Sb(TeO3)Cl (Pnma) | r2SCAN+rVV10 | relative change in cell parameter a (%) for a relative volume change of 1%: 0.48 | per cent change in b-axis length for a unit-cell volume change of 1 per cent: 0.19 | axial strain ε<sub>c</sub> (%) at a volume strain of 1%: 0.33
DyNiB4 (I4/mmm) | r²SCAN | relative change in cell parameter a (%) for a relative volume change of 1%: 0.35 | axial strain ε<sub>c</sub> (%) at a volume strain of 1%: 0.31
Cr1 Si1 Zr1 (#62) | r²SCAN | relative change in cell parameter a (%) for a relative volume change of 1%: 0.25 | per cent change in b-axis length for a unit-cell volume change of 1 per cent: 0.47 | axial strain ε<sub>c</sub> (%) at a volume strain of 1%: 0.27
Zn2Te3O8 (C2/c) | r²SCAN | relative change in cell parameter a (%) for a relative volume change of 1%: 0.38 | per cent change in b-axis length for a unit-cell volume change of 1 per cent: 0.21 | axial strain ε<sub>c</sub> (%) at a volume strain of 1%: 0.44
defect chalcopyrite ZnGa<sub>2</sub>S<sub>4</sub> | r²SCAN | relative change in cell parameter a (%) for a relative volume change of 1%: 0.37 | axial strain ε<sub>c</sub> (%) at a volume strain of 1%: 0.26
Bi6 O8 S1 (#148) | r²SCAN | relative change in cell parameter a (%) for a relative volume change of 1%: 0.33 | axial strain ε<sub>c</sub> (%) at a volume strain of 1%: 0.34
S1 Te1 (#1) | r2SCAN+rVV10 | relative change in cell parameter a (%) for a relative volume change of 1%: 0.44 | per cent change in b-axis length for a unit-cell volume change of 1 per cent: 0.54 | axial strain ε<sub>c</sub> (%) at a volume strain of 1%: -0.07
Ba3Ti2O7 (Fmm2) | r²SCAN | relative change in cell parameter a (%) for a relative volume change of 1%: 0.37 | per cent change in b-axis length for a unit-cell volume change of 1 per cent: 0.19 | axial strain ε<sub>c</sub> (%) at a volume strain of 1%: 0.44